Simulation summary

1. CmVO4 (I41/a): r2SCAN+U Λ$_{50}$ (r2SCAN+U phonon BTE, 600 K) 21.0 nm, 4-phonon to total scattering rate ratio τ$_{4ph}$⁻¹/τ$_{tot}$⁻¹ for heat-carrying modes (phonon BTE, r2SCAN+U, 600 K) 7.9 %